First-principles data

amorphous In-Ga-Zn oxide (In:Ga:Zn = 4:1:1), O atom (of a hydroxyl; neighbours In at 2.24 Å (which has 6 O), In at 2.25 Å (6 O), In at 2.46 Å (5 O); H at 0.972 Å; 0.97 Å from the defect) at an O vacancy holding two H (charge +2; as one H on metal and a hydroxyl; the missing O was bonded to 4 In; nearest metals In at 2.1 Å, In at 2.2 Å, In at 2.3 Å, In at 2.7 Å and In at 3.6 Å) | r²SCAN (remark: not checked against measurements; a learned potential made the glass; includes a lasting rearrangement of the glass; without the cell's charged background, about 0.2 eV higher per unit of positive charge; with the core hole its sign may differ) | initial-state contribution to the O 1s binding energy shift from the average over O atoms in the defect-free film 1.14 eV | initial-state contribution to the O 1s binding energy shift, referenced to the same atom with no defect present 1.58 eV
interstitial O2 molecule in amorphous In-Ga-Zn oxide (In:Ga:Zn = 1:1:2), charge -2, as a peroxide ion, with O bonded to Zn at 2.00 Å, Ga at 2.01 Å, and O bonded to In at 2.28 Å, In at 2.48 Å | r²SCAN (remark: a learned potential made the glass) | d(O–O) 1.487 Å | highest harmonic LVM wavenumber of the defect in a rigid host 848 1/cm | avg. Bader charge per atom of that O -0.71 e
interstitial Na atom in phosphosilicate glass with P/Si ratio 1/8, charge +1, mean over cells | r²SCAN+rVV10 on r²SCAN geometries (remark: not checked against measurements; the glass is a bond-switching model) | migration barrier over 10 Å from the lowest-energy site 0.92 eV
amorphous SiO2 with one OH group per six Si atoms (Si36O75H6 model), reaction Si-OH + HCl → Si-Cl + H2O of one molecule with one Si-OH bond, at one 1.62 Å bond picked for a low transition state, with the attacked Si bonded to 4 O, and the leaving O to 1 H and 1 Si at an angle of 118° to the bond | r²SCAN+rVV10 (remark: this method missed its lab check on reaction energies; the glass is a bond-switching model) | E_products − E_reactants (free molecule and empty glass as reactants, byproduct removed to the gas phase) 0.15 eV
an isolated pair of neutral Al and Sc atoms, lowest electronic state found, spin-unrestricted | scalar-relativistic r²SCAN | N_α − N_β at R = 1.8 Å 2 | N_α − N_β at R = 2 Å 2 | N_α − N_β at R = 2.2 Å 4
PtSi (Pnma), randomly distributed Pt_Si substitutional defects, 3.0 per 100 lattice sites, or 6% of the Si sites, atoms at rest, averaged over directions | LDA + Kubo-Greenwood on PBEsol geometries (remark: not checked against measurements; the perfect host distorts too; part may come from the host's own distortion) | ρ_0 47.4 μΩ-cm | residual resistivity per unit defect concentration 16 μΩ cm per % of sites
GaAl7N8 (Cm), Cd on Al's site, an ordered alloy, on the 2a site with 4 N neighbours at a mean 1.90 Å | r²SCAN | unpaired-spin count for q = 0 1 | unpaired-spin count for q = -1 0.0
gaseous HfS, name: hafnium monosulfide | binary-encounter-Bethe (BEB) theory on Hartree-Fock orbitals with an ωB97M-V threshold (remark: not checked against measurements; Hartree-Fock's electronic state may differ from DFT's) | maximum total electron ionization cross section σ_max 10.2 Å² | electron impact energy at maximum σ_ion 50 eV
N5Ta4 (I4/m), Si_Ta center, rich limits set by the pure elements or spontaneous vacancies, ignoring other compounds | RPBE on r²SCAN geometries (remark: not checked against measurements) | Si impurity formation energy in the Ta-rich limit, referenced to bulk Si 2.63 eV | Si impurity formation energy in the N-rich limit, referenced to bulk Si 0.86 eV
a-InGaZnO4, O atom (bonded to 1 In, 1 Ga and 1 Zn; 2.70 Å from the defect) at an O vacancy holding two H (charge 0; as two H on metals; the missing O was bonded to 3 In and 1 Zn; nearest metals In at 1.8 Å, Zn at 2.0 Å, In at 2.2 Å, In at 2.6 Å and Ga at 3.5 Å) | r²SCAN (remark: such values missed their lab check; a learned potential made the glass; includes a lasting rearrangement of the glass) | oxygen-17 quadrupolar coupling C_Q 4.96 MHz | quadrupolar asymmetry 0.60
Ga-Zn-O in the amorphous phase (Ga:Zn at. ratio 1:5), O vacancy holding one H (charge 0; as H on metal; the missing O was bonded to 1 Ga and 3 Zn; nearest metals Ga at 1.7 Å, Zn at 2.2 Å, Zn at 2.3 Å, Zn at 2.7 Å and Zn at 3.3 Å) | HSE06 (remark: not checked against measurements; a learned potential made the glass; it may ionize in a larger cell) | E(q) − [E(q+1) + E(q−1)]/2 (positive means charge state q is never stable) 0.81 eV
bare RuAl(110), surface Ru atom (bonded to 6 Al and 4 Ru, and to F of the adsorbate; 0.1 Å above the adsorbate-free surface's top heavy atom; one of 3 alike) beside reacted WF6 (split into F4W (on Al and Ru) and 2 × F (on Al and Ru)), coverage 1.00 per nm² | RPBE ΔSCF on r²SCAN+rVV10 geometries (remark: its lab check passed, but had no case like this; its calibration, in a metal, may not carry over; other products may be lower) | Ru 3d5/2 core-electron binding energy (CEBE) from E_F on a scale anchored to one measured line 278.65 eV
an O vacancy in amorphous In-Ga-Zn oxide (In:Ga:Zn = 5:1:3), mean over sites, Fermi level at the conduction band minimum, against ½O2 | HSE06 (relaxed in HSE06) (remark: a learned potential made the glass; not checked against measurements) | E_f (q = +2) 2.62 eV
Ne + Ne system (two neutral atoms in free space), lowest electronic state found, relative to the separate atoms | scalar-relativistic Hartree-Fock (remark: the same calculation in r2SCAN missed its lab check on noble gases' repulsion below 80 eV) | pair potential V(r) at r = 0.1 Å 7649.3 eV | pair potential V(r) at r = 0.125 Å 5367.8 eV | pair potential V(r) at r = 0.15 Å 3962.6 eV | pair potential V(r) at r = 0.2 Å 2397.8 eV | pair potential V(r) at r = 0.25 Å 1571.4 eV | pair potential V(r) at r = 0.3 Å 1061.8 eV
F⁻ + SiF(NCO)⁺ ion-pair channel of gas-phase SiF2(NCO) under electron impact | B2GP-PLYP-D3(BJ)//ωB97X-D3(BJ) (remark: not checked against measurements) | thermochemical threshold E_th(0 K) 11.01 eV
monoclinic HfO2 (P21/c) | r²SCAN+rVV10//rev-vdW-DF2 (remark: not checked against measurements) | ΔG_f(200 °C) from Hf(s) and O2(g, 1 bar), harmonic approximation -3.544 eV per atom | ΔG_f(300 °C) from Hf(s) and O2(g, 1 bar), harmonic approximation -3.480 eV per atom | ΔG_f(400 °C) from Hf(s) and O2(g, 1 bar), harmonic approximation -3.417 eV per atom